## Ru adatom on a free-standing 1H-WSe$_2$ monolayer with a V_Se2 column vacancy (top and bottom Se of the same column missing)
HSE06+rVV10 on r2SCAN+rVV10 geometries results
remark: not checked against measurements; leaving the opening costs more
activation energy for penetration of the sheet from the site where it lands: 2.03 eV

## Ir(CO)⁻ formation through loss of neutral PH$_3$ in DEA to gaseous Ir(CO)(PH$_3$)
PBE0-D3(BJ)//ωB97X-D3(BJ) results
remark: not checked against measurements; includes a large, rough spin-orbit shift
thermochemical threshold at 0 K: 0.68 eV

## gas-phase dissociation iPr⁻ → CH3CH + CH3⁻, parent molecule: isopropyl radical
ωB97M-V//ωB97X-D3(BJ) results
remark: not checked against measurements; a ground state's spin is unsure; more diffuse functions might bind the anion more; the ion is at best metastable
dissociation energy at 0 K: 3.88 eV

## H-occupied O vacancy in amorphous In-Zn oxide with In:Zn = 1:1, 15 sampled sites that can trap electrons, Fermi level at the conduction band minimum
HISS results
remark: a learned potential made the glass; not checked against measurements
sites stable in the +1 charge state, as a share of all sites: 100 %

## wurtzite ZnO (space group P63mc), Al on Zn's site next to a vacancy of Zn, charge -1, atom: O with 1 Al at 1.73 Å and 2 Zn at 1.93 to 1.94 Å, 1.7 Å from the defect
r2SCAN results
ground-state Bader charge of O: -1.43 e
defect-induced change in the Bader charge on oxygen: -0.16 e

## gaseous BH(NEt2)⁻, singlet, anion of: (diethylamido)hydridoboron
ωB97X-D3(BJ) results
remark: the ion is at best metastable
central atom–ligand distance d(B–H): 1.249 Å
interatomic distance d(B-N): 1.438 Å
H-B-N bond angle: 106 deg

## ordered Si$_{0.5}$Ge$_{0.5}$ (space group F$\bar{4}$3m, cubic), recoiling Si atom, bonded to 4 Ge, 144-atom cell at 0 K, kicked along [0.27 -0.77 1], 48° from pointing at a bonded neighbour, on a line that passes 1.0 Å from the Si atom 3.8 Å ahead
r2SCAN molecular dynamics results
remark: not checked against measurements; from the kinematics of one head-on collision with a free atom
threshold Xe ion energy for any lasting displacement damage: 19.6 eV
threshold electron energy for any lasting knock-on damage: 129 keV

## gaseous GaH2(PH3), name: dihydrido(phosphine)gallium
ωB97M-V without VV10//ωB97X-D3(BJ) results
permanent dipole moment: 3.54 D

## substitutional Cl at a top-layer Si site of the Si-terminated tetragonal MoSi$_2$(112) surface, Cl relaxes off the site
r2SCAN+rVV10 on rescaled rev-vdW-DF2 geometries results
remark: the same calculation in rev-vdW-DF2 missed its lab check on pure metals
substitution energy of Cl for Si (Cl referenced to gas-phase HCl minus ½ H$_2$, Si to solid Si): -0.16 eV
E$_{segr}$ from a like site at 4.4 Å depth to this site (negative if exothermic): -4.20 eV

## Yb-substituted wurtzite AlN (8.33% cation-site substitution), stress-free, one quasi-random Al44Yb4N48 cell
r2SCAN+rVV10 results
open-circuit LA velocity along c, v$_L$^D: 9.43 km/s

## surface reaction BO(ads) → B(ads) + O(ads) on Ir(111)
harmonic transition-state theory on RPBE//rev-vdW-DF2 results
decadic logarithm of the forward rate coefficient in s⁻¹ at 200 °C: -14.7
decadic logarithm of the forward rate coefficient in s⁻¹ at 300 °C: -10.2
decadic logarithm of the forward rate coefficient in s⁻¹ at 400 °C: -7.0
lg(k$_{rev}$/s⁻¹) at 300 °C, site-normalised, unit coverages: 3.4

## amorphous In-Ga-Zn-O (In:Ga:Zn = 4:2:3), Ga atom (bonded to 5 O at 1.88 to 2.06 Å), defect-free, quenched sample 6
LAK on r2SCAN geometries results
remark: such values missed their lab check; a learned potential made the glass
C_Q(⁷¹Ga): 6.4 MHz

## wurtzite Al$_{0.67}$Sc$_{0.33}$N with 4.17% Mg and 4.17% Si on the cation sublattice, stress-free, one quasi-random Al28Sc16Si2Mg2N48 cell, single domain
PBEsol results
remark: the same calculation in r2SCAN+rVV10 missed its lab check
piezoelectric coefficient d$_{33}$: 30.0 pm/V
piezoelectric coefficient d$_{31}$: -10.8 pm/V
piezoelectric coefficient d$_{15}$: -2.8 pm/V
d33,f (clamped film, along c): 14.46 pm/V

## amorphous Al2O3 with 7.2 OH per nm², reaction [C4H9O3P]H* + HfCl4 → [C4H9O3P]HfCl3* + HCl at a full inhibitor layer of butylphosphonic acid (bound by BuPO3H2 + OH* → PC4H10O3* + H2O; 5.4 per nm²), 1.11 nm² cell, gas at 10 Pa
transition-state theory on r2SCAN+rVV10 results
remark: not checked against measurements; a product has no bond to the surface, and might desorb; from a constrained structure, not a true saddle; one patch of a glass that a learned potential made; other bonds change too; the reference layer relaxed to a lower form; the slab has a lower form; the top may be a constrained point on the way into the layer; with estimated vibrations
log₁₀ of the net reaction rate per surface site (s⁻¹) at 150 °C, side reactions ignored: -5.9
log₁₀ of the net reaction rate per surface site (s⁻¹) at 250 °C, side reactions ignored: -4.8
log₁₀ of the net reaction rate per surface site (s⁻¹) at 350 °C, side reactions ignored: -4.0

## CH$_2$NH$_2$* -> CHNH$_2$* + H* on PtSi(011) with Si termination, in the b < a < c setting
optB88-vdW//rev-vdW-DF2 results
remark: not checked against measurements
reaction energy with each species adsorbed separately: 0.12 eV

## lone Rh adatom on W-terminated WC(0001) with nothing else adsorbed
transition-state theory on rev-vdW-DF2 with r2SCAN+rVV10's prefactor results
remark: the same calculation in r2SCAN+rVV10 missed its lab check on barriers
rate constant k$_{hop}$(25 °C) per path, easiest direction: 16 s⁻¹
rate constant k$_{hop}$(100 °C) per path, easiest direction: 3100 s⁻¹
rate constant k$_{hop}$(250 °C) per path, easiest direction: 1.3e+06 s⁻¹
rate constant k$_{hop}$(400 °C) per path, easiest direction: 3.8e+07 s⁻¹

## NbLiO$_3$ (space group R3c, rhombohedral), LiNbO3-type structure, in uniaxial strain normal to (10-10), lateral lattice held
r2SCAN results
longitudinal elastic constant C$_L$ in the small-strain limit: 208 GPa

## rutile TiO2 with 1 La for Ti and 1 P for Ti in 8 formula units, lowest arrangement found, stress-free, space group P1, the ideal rutile cell's axes a ≤ b, single domain at 0 K and fixed strain
PBEsol results
remark: the same calculation in r2SCAN+rVV10 missed its lab check; the rutile cell is partly reconstructed; undoped rutile TiO2 comes out much too soft
average static dielectric constant: 24.9
static dielectric tensor component ε$_{aa}$: 23.1
static κ along the b axis: 24.2
static dielectric constant along c: 27.3

## ZnGaInO$_4$ (space group P2/m, monoclinic), point defect Se$_{O}$, with its cations ordered, on the O site with 1 Ga + 3 In neighbours at a mean 2.15 Å, net spin 1 μB at charge +1 and 0 μB at charge 0, in a metastable form at charge +1
DD-r2SCAN results
remark: one charge is never the lowest (negative U)
(+1/0) donor level above the valence band: 1.31 eV
(+1/0) donor level below the conduction band: 2.77 eV

## monoclinic HfO2 (space group P21/c), N on O's site next to N on O's site, charge -1, spin 1/2, on the O site with 4 Hf at a mean 2.20 Å and the O site with 4 Hf at a mean 2.20 Å, about Ci symmetry, nucleus: N with 4 Hf at 2.11 to 2.25 Å, part of the defect and with the most spin, mean of 2 alike
r2SCAN on HSE06 geometries results
remark: this charge is never the stable one
¹⁴N nuclear quadrupole coupling constant: 3.55 MHz
Voronoi spin population of the atom: 0.414 electrons

## Rh (space group Fm$\bar{3}$m, cubic), point defect Al$_{Rh}$
r2SCAN results
partial charge on aluminum from Bader analysis: 2.12 e
Al site moment, m(Al): 0.0 μB
relaxation volume: -0.2 Å^3
shortest aluminum-rhodium distance: 2.68 Å

## gas-phase electron–SnCl(NH$_2$)$_2$ collision process yielding the Sn(NH$_2$)$_2$⁺ fragment ion, a neutral Cl atom and 2 free electrons
B2GP-PLYP-D3(BJ)//ωB97X-D3(BJ) results
remark: not checked against measurements
thermochemical threshold at 0 K: 10.43 eV

## bare Cu(111), reaction HfI4 → HfI3* + I* at a full inhibitor layer of butanethiol (bound by BuSH → C4H9S* + ½ H2; 6.1 per nm²), 1.48 nm² cell, gas at 10 Pa
transition-state theory on optB88-vdW//r2SCAN+rVV10 results
remark: not checked against measurements; a higher saddle may lie on the way; a product has no bond to the surface, and might desorb; an inhibitor lifts off the surface, over an unknown barrier; an unconfirmed saddle; includes a rearrangement of the surface; the inhibitors move aside, over an unknown barrier; with estimated vibrations
log₁₀ of the net reaction rate per surface site (s⁻¹) at 150 °C, side reactions ignored: -18.8
log₁₀ of the net reaction rate per surface site (s⁻¹) at 250 °C, side reactions ignored: -15.5
log₁₀ of the net reaction rate per surface site (s⁻¹) at 350 °C, side reactions ignored: -13.2

## Si-Cl cleavage reaction between the OH⁻ anion and halogen-etched silicon in aqueous media (cluster model: Si(SiH$_3$)$_3$-Cl), 3 further explicit waters, etchant at 1 mol/L, direct path with no adduct
PBE0-D3(BJ)/SMD//B3LYP-D4 results
remark: this method missed its lab check; rough, as its top isn't a saddle
Gibbs energy of activation at 25 °C taken as the largest increase from the reactants or any preceding minimum: 46.5 kJ mol⁻¹
per-bond log10 TST rate (rate in s⁻¹) for 1 M etchant at T = 25 °C: 4.6

## ZnTe (space group F$\bar{4}$3m, cubic), point defect Ti$_{i}$, with the pure elements as reservoirs
rev-vdW-DF2 with HSE06 band edges results
remark: a lower state may be missing; not checked against measurements
ΔH$_f$ (E$_F$ = E$_{VBM}$ + E$_g$/2): 1.71 eV
ground-state defect charge for E$_F$ − E$_V$ = E$_g$/2: 1 e

## gas-phase protolysis Mo(N(CH3)2)4 + HCl → Mo(N(CH3)2)3Cl + HN(CH3)2
transition-state theory with Eckart tunneling on ωB97M-V//ωB97X-D3(BJ) results
remark: this method missed its lab check on rates; overstated, as the saddle lies below the reactants
common logarithm of the limiting high-pressure reaction probability per collision at 100 °C: -1.6
common logarithm of the limiting high-pressure reaction probability per collision at 200 °C: -1.8
common logarithm of the limiting high-pressure reaction probability per collision at 300 °C: -1.9
common logarithm of the limiting high-pressure reaction probability per collision at 400 °C: -2.0

## S substituting for Si at the coincidence interface of C54 TiSi2(001) with Ti-terminated TiN(111), one solute atom per 1.38 nm², matched at 7:19 surface cells, rotated by 4.2°, TiN strained by -3.1% and -3.6%, with a the shortest axis and c the longest
RPBE results
remark: the same calculation in r2SCAN missed its lab check; an idealized interface, with no sites tried inside the TiN; the host has moments that may be an artifact; the interface was relaxed in a higher electronic state; the conductor would break within itself first
Rice-Wang change in work of separation per solute atom, solute on the TiN fracture surface (negative if embrittling): -1.66 eV

## reaction [As(OH)$_3$] + H$_3$PO$_4$ ⇌ [As(H$_2$PO$_4$)(OH)$_2$] + H$_2$O in aqueous solution, ligand, in any protonation state: phosphate
PBE0-D3(BJ)/SMD//B3LYP-D4 with no outer waters results
remark: not checked against measurements, and ωB97M-V/SMD's mean absolute error on binding constants is 8.1 log units
decimal logarithm of the equilibrium constant K at 25 °C: 0.3

## the reaction MoF6* → MoF5* + F* on Mo(110) precovered with 14.3 Zn per nm², 1.12 nm² cell
harmonic transition-state theory on rev-vdW-DF2 results
remark: this method missed its lab check on clean surfaces' barriers; DFT didn't follow the whole path; may be too fast, as any rise to the separated fragments isn't counted
decadic logarithm of the forward rate coefficient in s⁻¹ at 200 °C: 3.0
decadic logarithm of the forward rate coefficient in s⁻¹ at 300 °C: 4.6
decadic logarithm of the forward rate coefficient in s⁻¹ at 400 °C: 5.6
common logarithm of the reaction probability per molecule striking the surface from the gas at 300 °C: 0.0

## (Dy, Ta) co-doped anatase TiO$_2$ (1 Dy_Ti + 1 Ta_Ti in 8 f.u.), lowest arrangement found, stress-free, space group P1, the ideal anatase cell's axes a ≤ b, single domain at 0 K and fixed strain
r2SCAN+rVV10 with PBEsol's Born charges and ε∞ results
remark: this method missed its lab check; functionals disagree on whether it's polar; the cell is polar, so this may be a frozen ferroelectric's response
min. principal dielectric constant (static): 21.6
middle eigenvalue of ε$_{static}$: 53.1
maximum principal static relative permittivity: 61.1

## aqueous Si-O bond rupture in the Si(NH$_2$)$_3$-OSiH$_3$ cluster model of Si oxynitride with OH⁻ as the etching species, 3 further explicit waters, etchant at 1 mol/L, associative path
r2SCAN-D4/SMD//B3LYP-D4 results
remark: this method missed its lab check; the change with temperature is unreliable
per-bond log10 TST rate (rate in s⁻¹) for 1 M etchant at T = 80 °C: 2.2

## perovskite SrTiO3 with 1 Sn for Ti in 8 formula units, stress-free, space group R3, pseudocubic axes a ≤ b ≤ c
LDA results
remark: not checked against measurements; omits the quantum motion that keeps real SrTiO3 non-polar; includes local shifts around the defects
average polar displacement of Ti along a: 0.028 Å
average b-axis polar displacement of titanium atoms: 0.028 Å
mean Ti polar displacement ⟨u$_c$⟩: 0.028 Å